First-principles data

Calculations on AlGa3InY3N8 (space group Pm, #6) (+1% uniaxial strain along [001]) with HSE06@PBE yield a computed bandgap of 2.17 eV.
With SevenNet-l3i5 (machine-learned potential), we obtain for NbSe2F (space group P212121) a V/N of 27.5 Å^3/atom.
With PBE, we obtain for LuGa2AlO6 (space group Cm) an average electron effective mass of 0.35 mₑ.
Calculations on PbCo3Ti3Si2 (space group P-62m, #189) with MACE-MPA-0 (machine-learned potential) yield a bulk modulus B_0 of 133 GPa.
Experiment gives Cu (Fm-3m) a shear modulus of 46 GPa (fcc), a Young's modulus of 117 GPa (fcc), a C11 of 169 GPa (cubic, 298 K), a C12 of 121 GPa (single crystal, 300 K), a C44 of 75 GPa (from elastic measurements) and a Poisson's ratio of 0.34 (isotropic). Calculations on fcc copper with GFN1-xTB (tight binding) yield a Hill shear modulus of 18.21 GPa, an E_Hill of 50.42 GPa, an elastic constant C11 of 88.00 GPa, an elastic constant C12 of 64.59 GPa, an elastic constant C44 of 24.51 GPa and a Poisson's ratio ν_H in the Hill approximation of 0.384.
Calculations on W2Ta (space group I4/mmm, #139) with PBEsol yield a V/N of 16.3 Å^3/atom.
With LDA, we obtain for a 2D form of PtS2 (platinum disulfide) (+4.8% biaxial strain in its plane) an IP of 6.38 eV.
With PBE, we obtain for Zn3Be3SSe5 (space group P3m1, #156) a computed smallest valence-to-conduction band gap at the same k-point of 2.143 eV.
In the lab, HfO2 (phase not stated) shows a band gap of 5.65 eV (indirect). With GW (G0W0@PBE), we obtain for c-hafnium oxide a computed bandgap of 5.21 eV.
With PBEsol, we obtain for ordered ZnS0.5Se0.5 (space group P3m1, #156) (-1.2% biaxial strain in the (0001) plane) a unit-cell edge length a of 3.839 angstrom, a c-axis length of 19.23 angstrom, a density of 4.906 g/cm^3, a nearest-neighbor distance averaged over all atoms of 2.347 angstrom, a shortest Zn–X distance (X in the first shell) of 2.311 angstrom and a longest Zn bond length in the first coordination shell of 2.443 angstrom.
With PBEsol, we obtain for a 2D form of WSSe (-1% biaxial strain in its plane) a conduction band minimum below the vacuum level of 3.61 eV.
Calculations on ordered In0.75Al0.25Sb (space group Pmm2, #25) (+1.5% biaxial strain in the (100) plane) with PBEsol yield a longest In bond length in the first coordination shell of 2.845 angstrom and an out-of-plane strain ε_⊥ for the (100) orientation of -0.971 %.